{"formula": "adsorbate-free Co(0001)", "case": "reaction Cu(acac)2 → Cu(acac)* + acac* (dissociative adsorption), 0.84 nm² supercell", "xc": "r2SCAN+rVV10", "remark": "crowded by its periodic images; the saddle covers only a later part of the step", "transition-state Bader charge of the reacting Co atom [e]": 0.28, "transition-state Bader charge of the reacting Cu atom [e]": 0.62}